First-principles data

Formula  Space group  System  Theory  Remark  net magnetization [μ_B/atom]
Y<sub>2</sub>PdMn<sub>3</sub>Ga<sub>4</sub>  P-4m2, tetragonal  -  HSE12  -  1.27
Fe<sub>2</sub>Ni<sub>3</sub>Ge  P-3m1, trigonal  at 4.5 GPa  r2SCAN  -  1.11
VCoSi  P-62m, hexagonal  -  r2SCAN  -  0.39
Co<sub>2</sub>NiPtAl<sub>4</sub>  Pmm2, orthorhombic  -  HSE06  -  0.27
Ce<sub>2</sub>Cu<sub>2</sub>Cd  Immm, orthorhombic  -  PBEsol+SOC  -  0.29
HfZr2VSe8  P2/m  -  r²SCAN+rVV10  -  0.10
UGa<sub>3</sub>  Pm-3m, cubic  -  r2SCAN  -  0.00
WV<sub>2</sub>O<sub>6</sub>  C2, monoclinic  -  r2SCAN  not the ground state  0.44
KMnAs  P4/nmm  on the lattice of BaMnAs  r²SCAN+D3(BJ)  -  1.13
Co2NiCu3Sn2  Pm  +1% uniaxial strain along [001]  r2SCAN  -  0.36
Rb<sub>2</sub>NaFeBr<sub>6</sub>  Immm, orthorhombic  spins parallel  LDA+U  -  0.50
Mn<sub>2</sub>Fe<sub>4</sub>CoNi<sub>5</sub>  Pmm2, orthorhombic  +1% uniaxial strain along [010], other dimensions held  HSE06  -  2.01
Pt<sub>7</sub>Mn<sub>4</sub>  P-1, triclinic  -  r2SCAN  not the ground state  1.65
CsMnBr<sub>3</sub>  P6<sub>3</sub>/mmc, hexagonal  -1% biaxial strain in the (0001) plane  HISS  not the ground state  1.00
Mn<sub>4</sub>FeAl<sub>5</sub>  P4/mmm, tetragonal  -  PBEsol  -  0.83
UCu<sub>4</sub>Al<sub>8</sub>  I4/mmm, tetragonal  -  PBEsol+SOC  -  0.19